First-principles data

CuPt-ordered GaAlAs2 (R3m) (+3% uniaxial strain along [1-100]) was studied in GFN1-xTB (tight binding) (remark: without LO-TO splitting), where its highest Γ-point phonon frequency equals 320 1/cm.